When ZnSe (F-43m) with Na on 1.56% of the Zn sites (3.4×10²⁰ cm⁻³) (periodic array of neutral dopants, at the undoped r2SCAN lattice) is calculated with DFT (r2SCAN) (remark: not checked against measurements), the spin-orbit correction to the Fermi level's depth below the valence band maximum of the undoped host with rigid bands at the same hole density is 0.066 eV.
We ran DFT (r2SCAN) on F-43m ZnTe with [Cl_Te] = 1.1×10²¹ cm⁻³ (6.25% of Te sites) (ordered neutral dopants, lattice constants fixed at pristine r2SCAN+rVV10 values) (remark: not checked against measurements) and found that its shift of the Fermi level relative to the conduction band edge due to spin-orbit coupling (rigid-band undoped host, same electron count) is -0.004 eV.